Computed values

AlSb, V_Sb, charge state +3, free-carrier scattering neglected | PBEsol (partly with r2SCAN force constants) + T-matrix and Boltzmann transport (remark: the same calculation in r2SCAN missed its lab check on dopants that give free carriers; the defect's scattering is probably a little low; rough, as it's largely extrapolated to long waves; a lower structure may have been missed; this charge state may not be the stable one) | lattice part of the thermal conductivity at 300 K with 1 × 10²¹ defects per cm³ 3.28 W/mK
O_i in a-In-Ga-Zn-O (In:Ga:Zn = 5:1:6), mean across sites | HISS (remark: a learned potential made the glass; not checked against measurements, and a related check on crystals missed) | (2−/0) thermodynamic transition level below the conduction band edge 1.11 eV | (2−/0) thermodynamic transition level above the valence band edge 1.94 eV
chlorine-terminated m-HfO₂(1̄11) with a Cl surface density of 9.2 nm⁻², top Hf atom (originally bonded to 4 O and 3 Cl) carrying 3 CH3 (the surface has 3 Cl fewer), in-plane supercell area: 1.31 nm2 | r2SCAN+rVV10 (remark: includes the strain of a crowded layer) | Bader net atomic charge (NAC) of Hf 2.39 e | summed ligand Bader charge -1.63 e | outward movement of the Hf atom 2.63 Å | shortest bond length between the Hf atom and the surface 2.12 Å | CN of Hf to the surface (remaining bonds, excluding ligands) 1
half-Heusler MgCuBi, structure optimized with r2SCAN | r2SCAN with spin–orbit coupling | ballistic-limit conductance per cross-sectional area, current crossing the (001) plane 0.166 ×10¹⁵ S/m² | ballistic-limit conductance per cross-sectional area, current crossing the (110) plane 0.187 ×10¹⁵ S/m² | ballistic-limit conductance per cross-sectional area, current crossing the (111) plane 0.200 ×10¹⁵ S/m²
Pd₂Si (P6̄2m, no. 189), freestanding (112̄0) thin film (t = 0.32 nm), asymmetric slab of 5 atomic layers, Pd-terminated top surface cut 0.44 Å above the next Pd plane, T = 300 K, transport along [11̄00] | RPBE on rescaled r2SCAN geometries (remark: not checked against measurements) | Sharvin conductance per unit width with EF shifted by -0.2 eV 1.57 G₀/nm | Sharvin conductance per unit width with EF shifted by -0.1 eV 1.49 G₀/nm | Sharvin conductance per unit width with EF shifted by +0.1 eV 2.35 G₀/nm | Sharvin conductance per unit width with EF shifted by +0.2 eV 2.55 G₀/nm
tetragonal P4mm PbTiO₃(001) ferroelectric capacitor with V(001) electrodes under short-circuit boundary conditions, 17 cation planes thick, ending in PbO, bcc V strained to fit the film, abrupt single-domain model, at the interface that the polarization points toward | r2SCAN+rVV10 (remark: not checked against measurements; the electrode is strained by up to 7.9%) | areal density of contacts between oxygen in the film and vanadium in the electrode 6.6 per nm² | shortest O(film)–V(electrode) distance 1.98 Å | average O(film)–V(electrode) contact distance 1.98 Å | areal density of contacts between lead in the film and vanadium in the electrode 33.2 per nm² | shortest Pb(film)–V(electrode) distance 2.66 Å | average Pb(film)–V(electrode) contact distance 3.19 Å
amorphous indium gallium zinc oxide with an atomic ratio of In:Ga:Zn = 3:1:2, In atom (bonded to 4 O; 2.67 Å from the defect) at interstitial H (charge -1; as a hydroxyl; nearest metals Zn at 2.4 Å, Zn at 2.4 Å, Zn at 2.6 Å, In at 2.6 Å and In at 2.7 Å) | DFT (r2SCAN) (remark: not checked against measurements; a learned potential made the glass; it may ionize in a larger cell; metals trap two of the electrons, and in HSE06 such forms are almost never as stable as charge +1; without the cell's charged background, about 0.2 eV higher per unit of positive charge; with the core hole its sign may differ) | ΔEB(In 1s, initial state) with respect to the pristine-film In average 0.63 eV | initial-state ΔBE(In 1s) vs. the same atom without the defect 0.13 eV
amorphous InGaZnO4 of low density (5.53 g/cm³), O atom (of a hydroxyl; neighbours In at 2.20 Å (which has 4 O), In at 2.38 Å (6 O), In at 2.50 Å (5 O); H at 0.982 Å; 0.98 Å from the defect) at interstitial H (charge -1; as a hydroxyl; nearest metals Ga at 2.4 Å, In at 2.6 Å, In at 2.8 Å, Ga at 2.8 Å and In at 2.8 Å) | HSE06 ΔSCF on r2SCAN geometries (remark: a learned potential made the glass; the structure isn't a minimum in HSE06; metals trap two of the electrons, and in HSE06 such forms are almost never as stable as charge +1; includes a lasting rearrangement of the glass; without the cell's charged background, about 0.2 eV higher per unit of positive charge) | O 1s core-level binding energy shift relative to the O average in the defect-free film 0.53 eV